wurtzite AlN (space group P63mc), Ti on Al's site next to interstitial H, charge -2, spin 1, about Cs symmetry, nucleus: Al with 4 N at 1.84 to 1.93 Å, 3.04 Å from the atom with the most spin, mean of 2 alike / HSE06 (remark: the isotropic part lacks core polarization) / ²⁷Al isotropic hyperfine coupling constant: -1.96 MHz / b(²⁷Al) = (A_∥ − A_iso)/2: 0.95 MHz